Computed values

ordered LiTa0.5Nb0.5O3 (R-3) was studied in SevenNet-l3i5 (machine-learned potential), where its elastic constant C44 equals 95.81 GPa, its Poisson's ratio (Hill average) equals 0.244, its longitudinal speed of sound in a polycrystal equals 6.593 km/s, its transverse speed of sound in a polycrystal equals 3.838 km/s and its elastic Debye temperature equals 569.4 K.

indium copper gallium oxide (InCuGa2O4) (P-6m2) was studied in r²SCAN, where its elastic constant C44 equals 40.44 GPa, its Poisson's ratio (Hill average) equals 0.304, its longitudinal speed of sound in a polycrystal equals 6.223 km/s, its transverse speed of sound in a polycrystal equals 3.303 km/s and its elastic Debye temperature equals 483.2 K.

PtCuAl3 (P-3m1) was studied in EAM (force field) (remark: doubtful: it relaxed to a cell whose proportions differ from the given one's by over 8%), where its elastic constant C44 equals 20.14 GPa, its Poisson's ratio (Hill average) equals 0.444, its longitudinal speed of sound in a polycrystal equals 3.802 km/s, its transverse speed of sound in a polycrystal equals 1.211 km/s and its elastic Debye temperature equals 163.3 K.

Within PET-OMat-S (machine-learned potential), CdMn2GeO6 (P-3m1) (remark: doubtful: it relaxed to a cell whose proportions differ from the given one's by over 8%) is found to have an elastic constant C44 of 48.37 GPa.